Simulation summary

crystal & symmetry & case & functional & result \\
\hline
MgNi4O8 & R-3m & gap: HSE06, wavelength: 589, thickness: 500 & r²SCAN+U with independent particles and HSE06's gap & abs. coeff. (589 nm) 0.01 per μm; maximum theoretical power conversion efficiency (PCE) of a solar absorber layer 500 nm thick 9.6 %; high-frequency dielectric constant ε$_∞$ in the independent-particle approximation 6.59 \\
Mg$_8$V$_5$O$_{16}$ & P$\bar{1}$ & gap: own, wavelength: 589, thickness: 50 & r²SCAN+U with independent particles and r²SCAN+U's gap & abs. coeff. (589 nm) 4.98 per μm; maximum theoretical power conversion efficiency (PCE) of a solar absorber layer 50 nm thick 9.6 %; high-frequency dielectric constant ε$_∞$ in the independent-particle approximation 4.53 \\
Li$_4$Mn$_3$V$_3$W$_2$O$_{16}$ & Cm & gap: own, wavelength: 589, thickness: 500 & r²SCAN+U with independent particles and r²SCAN+U's gap & abs. coeff. (589 nm) 13.31 per μm; maximum theoretical power conversion efficiency (PCE) of a solar absorber layer 500 nm thick 22.8 %; high-frequency dielectric constant ε$_∞$ in the independent-particle approximation 6.05 \\